Calculated properties

DFT-HSE06 gives the point defect W_Si in a-Si0.4N0.4O0.2 (remark: this method missed its lab check in oxides; a learned potential made the glass) a standard deviation of the site distribution of vertical levels for the +2 to +1 transition, referenced to the valence band top of 0.39 eV, a standard deviation of the site distribution of vertical levels for the +1 to 0 transition, referenced to the valence band top of 0.36 eV, a standard deviation of the site distribution of vertical levels for the 0 to +1 transition, referenced to the valence band top of 0.27 eV, a standard deviation of the site distribution of vertical levels for the 0 to -1 transition, referenced to the valence band top of 0.38 eV and a standard deviation of the site distribution of vertical levels for the -1 to 0 transition, referenced to the valence band top of 0.60 eV.

DFT-HSE06 gives Ni on Zn's site in amorphous InGaZnO4 (remark: this method missed its lab check; a learned potential made the glass) a standard deviation of the site distribution of vertical levels for the +1 to 0 transition, referenced to the valence band top of 0.43 eV and a standard deviation of the site distribution of vertical levels for the 0 to +1 transition, referenced to the valence band top of 0.21 eV.

DFT-HSE06 predicts that the point defect O_i in a-O0.6667Ti0.3333 (remark: this method missed its lab check; a learned potential made the glass; only 2 of 6 sites gave a value) has a standard deviation of the site distribution of vertical levels for the -2 to -1 transition, referenced to the valence band top of 0.02 eV.

DFT-HSE06 predicts that the point defect Ni_Te in a-O0.6667Te0.3333 (remark: this method missed its lab check; a learned potential made the glass; only 2 of 6 sites gave a value) has a standard deviation of the site distribution of vertical levels for the 0 to +1 transition, referenced to the valence band top of 0.14 eV.